Al6TiZr [P-6m2, no. 187]; PET-OMat-S (machine-learned potential); lowest optical phonon at the zone centre (negative if imaginary): 97.84 cm⁻¹
HfTi5CN5 [P3m1, no. 156]; HSE06 hybrid DFT; volume: 9.8 Å³/atom
ZnNiCoZr [F-43m, no. 216], +1% uniaxial strain along [111]; optB88-vdW; density of states within about 0.2 eV of the Fermi level: 0.858 states/eV per atom; mean Fermi velocity: 3.064 10⁵ m/s; energy relative to the unstrained cell: 0.584 meV/atom; uniaxial stress, positive in tension: 1.520 GPa
MgTlInZnF6 [F-43m]; DFT (PBEsol); energy of formation: -2.40 eV/atom